Task: estimate the r²SCAN result for Hf3TlN (space group Pm-3m).
Answer: energy of formation -0.65 eV per atom

Q: What does r²SCAN give for CaYMg6 (space group P4/mmm)?
A: The energy of formation is -0.08 eV per atom.

Task: estimate the r²SCAN result for zinc aluminum sulfide (Zn2Al2S5) (space group P2_1, No. 4).
Answer: energy of formation -1.14 eV per atom

Q: What does r²SCAN give for SrRu2Ge2B (space group P4/mmm)?
A: The energy of formation is -0.48 eV per atom.

Q: What does r2SCAN+rVV10 give for Ag2GeS3 (space group Cc, No. 9)?
A: The energy of formation is -0.29 eV per atom.
In the lab, Ag2GeS3 (Cmc21) shows a formation enthalpy of -198 kJ/mol (298 K, EMF).

Q: What does r²SCAN give for Sr3FeRhO6 (space group R-3c)?
A: The energy of formation is -2.34 eV per atom.

Q: What does HSE give for aluminum titanium tungsten oxide (Al15TiW8O48) (space group P312, No. 149)?
A: The energy of formation is -2.62 eV per atom.

Task: estimate the r2SCAN+rVV10 result for ZnSnBi2 (space group I-42d).
Answer: energy of formation 0.08 eV per atom

Task: estimate the r2SCANh result for Sr4ZrSn5O16 (space group Cm).
Answer: energy of formation -2.41 eV per atom

Task: estimate the r2SCANh result for calcium zinc tantalum nitride (CaZn15Ta8N24) (space group P1, No. 1).
Answer: energy of formation -0.74 eV per atom

Task: estimate the r²SCAN result for tetragonal CaSi2.
Answer: energy of formation -0.41 eV per atom
Experiment gives CaSi2 (R-3m) a formation enthalpy of -151 kJ/mol.

Q: What does HSE give for Al2Cu2SSe3 (space group C2, No. 5)?
A: The energy of formation is -0.85 eV per atom.